Computed values

cubic titanium(III) nitride (space group #225), I bound to the Ti vacancy, I adjacent to 6 N and 4 Ti / r2SCAN / shortest I-N distance: 2.27 Å / shortest I-Ti distance: 2.61 Å / distance of I from the nearest ideal Ti site (a vacated one): 0.42 Å